| Crystal | System | Theory | Remark | net Bader charge of the indium atom under attack [e] | Atoms-in-molecules (AIM) net charge of the leaving oxygen [e] | Bader charge q of the attacking H from the incoming molecule [e] | net Bader charge on the transferring H [e] |
|---|---|---|---|---|---|---|---|
| a-In₂O₃ | reaction In-O + H2 → In-H + H-O of one molecule with one In-O bond, at one 2.23 Å bond picked as typical, with the attacked In bonded to 6 O, and the leaving O to 4 In at angles of 101°, 103° and 114° to the bond, at the transition state | r²SCAN+rVV10 | a learned potential made the glass; reducing the cations instead may be far more favourable | 1.94 | -1.25 | -0.08 | 0.07 |